Simulation summary

crystal & space group & theory & enthalpy of formation [eV atom⁻¹] \\
\hline
BiScSe & Pnma & r²SCAN & -1.12 \\